DFT results

CdAl2SiAs4 [I-42m, no. 121] | PBE | density: 4.27 g/cm³ | energy above competing phases: 5 meV/atom | cohesive energy: 3.31 eV/atom
TlCuHfTe3 [Cmmm, no. 65] | r²SCAN+rVV10 | density: 7.99 g/cm³ | energy above competing phases: 28 meV/atom | cohesive energy: 4.04 eV/atom | states at Fermi level: 0.03 per eV per atom
double perovskite barium magnesium tungstate | r2SCAN | density: 7.20 g/cm³ | energy above competing phases: -54 meV/atom | cohesive energy: 6.09 eV/atom
monoclinic lithium hexachloroindate [C2/m, no. 12] | r²SCAN+rVV10 | density: 2.82 g/cm³ | energy above competing phases: 21 meV/atom | cohesive energy: 3.38 eV/atom
SrFe2O4 [Ama2] | r²SCAN+U | density: 4.15 g/cm³ | energy above competing phases: 27 meV/atom
Th2ZrTe7 [P2_1/m, no. 11], nonmagnetic calculation | r²SCAN+rVV10 | density: 7.64 g/cm³ | cohesive energy: 4.72 eV/atom | states at Fermi level: 0.22 per eV per atom
LiSnF3 [R3m] | rev-vdW-DF2 | density: 4.51 g/cm³ | energy above competing phases: 7 meV/atom
Li8N2Se [I4_1md, no. 109] | r2SCAN | density: 2.21 g/cm³ | energy above competing phases: -3 meV/atom | cohesive energy: 2.96 eV/atom
Li5Ni3O8 [Cm, no. 8] | r2SCAN | density: 4.45 g/cm³ | energy above competing phases: 34 meV/atom | cohesive energy: 4.40 eV/atom
TaO(AsO4) [C2] | r2SCAN | density: 6.42 g/cm³ | energy above competing phases: 13 meV/atom | cohesive energy: 5.78 eV/atom
RbNiIO6 [P312, no. 149] | PBE | density: 4.24 g/cm³ | energy above competing phases: 19 meV/atom | cohesive energy: 3.57 eV/atom
Y4Mn3I [I4/mmm, no. 139] | PBE | density: 5.63 g/cm³ | cohesive energy: 3.56 eV/atom | states at Fermi level: 1.22 per eV per atom